Q: What does GGA-PBE give for intermetallic MgLiSn [F4̄3m]?
A: The N(E) within ~0.2 eV of E_F is 0.446 states/eV per atom, the ⟨v_F⟩ is 8.265 10⁵ m/s, the Hill shear modulus is 13.18 GPa, the isotropic Young's modulus in the Voigt–Reuss–Hill (VRH) scheme is 34.97 GPa, the single-crystal elastic constant C11 is 48.35 GPa and the single-crystal elastic constant C12 is 26.18 GPa.

Task: estimate the SevenNet-l3i5+D3(BJ) (machine-learned potential) result for aluminate sodalite Al₆Ca₄O₁₂S.
Answer: Hill shear modulus 29.37 GPa, isotropic Young's modulus in the Voigt–Reuss–Hill (VRH) scheme 79.64 GPa, single-crystal elastic constant C11 121.4 GPa, single-crystal elastic constant C12 77.40 GPa, single-crystal elastic constant C44 35.66 GPa and isotropic Poisson ratio (VRH) 0.356

Q: What does GGA-PBE give for the holmium cobalt boride HoCo₄B [P6/mmm]?
A: The formation energy from the elements is -0.31 eV atom⁻¹.

Q: What does MACE-MPA-0 (machine-learned potential) give for BiCuSCl₂ [Cmcm] (-2% [010] uniaxial strain)?
A: The strain energy E_s is 0.520 meV/atom and the uniaxial stress σ (positive in tension) is -0.374 GPa.

Q: What does LAK give for WVO4 [P21/c] (remark: doubtful: it includes the strain energy of another functional's geometry)?
A: The formation energy from the elements is -2.53 eV atom⁻¹.

Task: estimate the PET-OMAD-S (machine-learned potential) result for the magnesium thallium carbide MgTl₂C₂ [P3̄m1].
Answer: lowest optical phonon frequency at Γ (imaginary shown as negative) 43.92 cm⁻¹

Task: estimate the LDA result for Fe3CoNi8 [P2/m] (+1.5% uniaxial strain along [001]).
Answer: N(E) within ~0.4 eV of E_F 0.829 states/eV per atom, spin polarization near the Fermi level -58.51 % and maximum spin magnetic moment on a single atom 3.022 μ_B

Q: What does rev-vdW-DF2 give for Si2Ge2SSe7 [Cm]?
A: The formation energy from the elements is -0.25 eV atom⁻¹.

Task: estimate the GFN1-xTB (tight binding) result for the indium gallium aluminum nitride In₂GaAlN₄ [P3m1] (biaxially strained by +1.5% in the (112̄0) plane).
Answer: V/N 15.2 Å3/atom

Q: What does PET-MAD-S 1.6 (machine-learned potential) give for RhCuAl2 [P4mm] (-2% biaxial strain in the (001) plane)?
A: The V/N is 13.3 Å3/atom.

Task: estimate the MACE-MPA-0 (machine-learned potential) result for Co3Al [Immm].
Answer: formation energy from the elements -0.19 eV atom⁻¹

Task: estimate the PET-OMAD-S (machine-learned potential) result for GaAlAsBi [I2₁2₁2₁] (remark: without LO-TO splitting).
Answer: top zone-centre optical mode 333 cm⁻¹